DFT-PBEsol gives a neutral Nb-on-Hg antisite in Hg$_2$NbF$_6$ in P$\bar{3}$1m, no. 162 (27-atom supercell, elemental reference states) (remark: doubtful: the cell isn't fully relaxed) a defect formation energy of 2.73 eV.
PET-OMat-S+D3(BJ) (machine-learned potential) gives a neutral N vacancy (site 1 of 4) in Sc2InN3 in Pmmm (24-atom cell, from the pure elements) a defect formation energy of 2.81 eV.
DFT-PBEsol predicts that a neutral Nb vacancy in BaNb2O6 in C2/m (27-atom cell, from the pure elements) (remark: doubtful: the cell isn't fully relaxed) has a defect formation energy of 12.73 eV.
BEEF-vdW gives the neutral Zr vacancy (8-fold site) in Zr$_3$AgZn$_2$ in P4/mmm, no. 123 (24-atom supercell, elemental reference states) (remark: doubtful: it includes the strain energy of another functional's geometry) a defect formation energy of 1.55 eV.